{"compound": "bare W(110) slab", "system": "reaction [C4H7O]* + Mo(cht)(CO)3 → [C4H7O]Mo(cht)(CO)2* + CO (Mo(cht)(CO)3 = tricarbonyl(cycloheptatriene)molybdenum) at a full inhibitor layer of butanal (bound by butanal → C4H7O* + ½ H2; 4.0 per nm²), less one molecule per cell,, 1.48 nm² cell", "method": "r²SCAN+rVV10", "remark": "not checked against measurements; a spectator ligand has slipped on or left its metal; an unconfirmed saddle", "transition-state energy (relative to the separated reactants) [eV]": -1.08, "activation barrier (from the adsorbed state) [eV]": 2.12}